Computed values

At the r²SCAN level, Rb2ZrMo3O12 (#15) shows an E_f of -2.46 eV per atom.

According to r²SCAN, La2Pd5Sn2 (P4/mmm) has an E_f of -0.78 eV per atom.

At the r²SCAN level, Y2Ni2Ga (Cmmm) shows an E_f of -0.53 eV per atom.

At the r2SCAN+U level, CuZnRhO4 (Imma) shows an E_f of -1.13 eV per atom.